Cd4Te2SeS (I-42m), at 300 K | r2SCAN+rVV10 | phononic part of the thermal conductivity for heat flow along the crystallographic a axis: 3.4 W/(m·K) | κ_L along b: 3.4 W/(m·K) | κ_L along c: 3.0 W/(m·K)